Computed values

crystal	case	theory	remark	Ta 4f7/2 binding energy (referenced to the Fermi level, calibrated to one measured line) [eV]	Ta 4f7/2 CLS relative to the substrate component [eV]	Ta 4f7/2 initial-state shift vs. the substrate line [eV]	final-state contribution to the Ta 4f7/2 core-level shift relative to the substrate peak [eV]
clean Ta(110)	surface Ta atom (bonded to 10 Ta, and to Si of the adsorbate; 0.1 Å above the adsorbate-free surface's top heavy atom) beside reacted SiH3(NiPr2) (split into C6H14NSi (on Ta) and 3 × H (on Ta)), at a coverage of 0.81/nm²	r²SCAN ΔSCF on r²SCAN+rVV10 geometries	its lab check passed, but had no case like this; other products may be lower	22.07	0.51	0.64	-0.13